Compound; Symmetry; Case; Functional; Remark; Result
tetragonal SnWTe8; P422; -; PBEsol; without LO-TO splitting; top optical phonon 172 cm-1
rhombohedral ZnSnO3; R32; biaxially strained by +2% in the (0001) plane, cell otherwise fixed; PBEsol+D3; -; "energy relative to the unstrained cell 12.00 meV/atom; mean in-plane stress, positive in tension 8.074 GPa"
pyrite-type HAlO2; -; +1.6% uniaxial strain parallel to [001]; LDA; -; mean electron mass 0.38 m_e
rhombohedral Si2O3H2; R-3; +2.4% uniaxial strain parallel to [0001]; rev-vdW-DF2; doubtful; hole mass (harmonic mean over directions) 7.459 m_e